compound; system; theory; remark; relative energy with respect to the ferroelectric Pca2_1 film [meV per formula unit]
monoclinic P21/c HfO2 with 6.25% cation-site La doping and 1.56% of O sites vacant for charge compensation; lattice-matched to the polar phase's (111) plane under +1% biaxial strain, own minimum-energy orientation, cation disorder from a single Hf30La2O63 SQS; r2SCAN; not checked against measurements; 30.1
Be-doped tetragonal (P42/nmc) ZrO2 with Be on 3.12% of cation sites and compensating vacancies on 1.56% of O sites; lattice-matched to the polar phase's (001) plane under +2% biaxial strain, own minimum-energy orientation, cation disorder from a single Zr31BeO63 SQS; LDA; "the same calculation in r2SCAN+rVV10 missed its lab check; the tetragonal cell is distorted, and is tetragonal only on average"; 3.5
tetragonal Hf0.5Zr0.5O2 (P42/nmc); lattice-matched to the polar phase's (011) plane under -1% biaxial strain, own minimum-energy orientation, cation disorder from a single Hf16Zr16O64 SQS; r²SCAN+rVV10; this method missed its lab check; 50.2
polar orthorhombic (Pca21) HfO2 with Sc on 6.25% of the cation sites and compensating vacancies on 1.56% of the O sites; clamped to the polar phase's (001) plane at +2% biaxial strain, in its own lowest orientation, one quasi-random Hf30Sc2O63 cell; PBEsol; not checked against measurements; -14.1
P21/c monoclinic phase of ZrO2 with Ce dopants occupying 6.25% of cation sites; lattice-matched to the polar phase's (001) plane under +2% biaxial strain, own minimum-energy orientation, cation disorder from a single Zr30Ce2O64 SQS; LDA; not checked against measurements; -57.8
m-phase Hf0.5Zr0.5O2 (P21/c) containing yttrium at 6.25% and tantalum at 6.25% of all cations; lattice-matched to the polar phase's (001) plane under 0% biaxial strain, own minimum-energy orientation, cation disorder from a single Hf14Zr14Y2Ta2O64 SQS; r²SCAN+rVV10; not checked against measurements; -27.8